{"compound": "aqueous [VO3(OH)]²⁻ ion", "system": "tetrahedral configuration, multiplicity 1", "method": "B3LYP-D4/C-PCM with 12 explicit outer waters", "average V–O distance to the oxo ligands [Å]": 1.682, "average vanadium–hydroxide bond distance [Å]": 1.833, "avg. no. of H-bonds donated to outer H₂O": 1, "average hydrogen-bond number ⟨NHB⟩ (donor: outer waters, acceptor: solute)": 8.7}